First-principles data

When the etch step (*Si)2(*SiI)SiI + HI(g) → (*Si)(*SiI)SiI2 + *SiH (HI breaking the Si-Si back bond) on Si(100)(2×1) with two I atoms per dimer (one on each Si) (lateral cell size: 1.18 nm²) is calculated with transition-state theory on HSE06-D3(BJ)//r2SCAN+rVV10 (remark: r2SCAN+rVV10 missed its lab check on barriers; a lower path may exist; includes the strain of a crowded layer), the base-10 logarithm of the reaction rate in s⁻¹ per unoccupied site, starting from the gaseous reactant at 1 Torr and 25 °C is -39.9, the base-10 logarithm of the reaction rate in s⁻¹ per unoccupied site, starting from the gaseous reactant at 1 Torr and 250 °C is -21.8, the base-10 logarithm of the reaction rate in s⁻¹ per unoccupied site, starting from the gaseous reactant at 1 Torr and 600 °C is -12.0, the base-10 logarithm of the first-order rate constant in s⁻¹ for reaction of the adsorbed reactant at 25 °C is -34.9, the base-10 logarithm of the first-order rate constant in s⁻¹ for reaction of the adsorbed reactant at 250 °C is -14.9 and the base-10 logarithm of the first-order rate constant in s⁻¹ for reaction of the adsorbed reactant at 600 °C is -4.3.